DFT results

compound	case	functional	remark	result
indium-doped ZrO₂ in the polar Pca2_1 phase, In on 6.25% of cation sites with compensating V_O on 1.56% of O sites	stress-free, one quasi-random Zr30In2O63 cell	r2SCAN+rVV10	-	average AIM (Bader) charge of In 2.00 e; average AIM (Bader) charge of Zr 2.69 e; average AIM (Bader) charge of O -1.34 e
tetragonal (P42/nmc) HfO2 with In on 12.5% of the cation sites and Nb on 12.5% of the cation sites	stress-free, one quasi-random Hf24In4Nb4O64 cell	r2SCAN+rVV10	the tetragonal cell is distorted, and is tetragonal only on average	average AIM (Bader) charge of In 2.03 e; average AIM (Bader) charge of Hf 2.74 e; average AIM (Bader) charge of Nb 2.86 e; average AIM (Bader) charge of O -1.33 e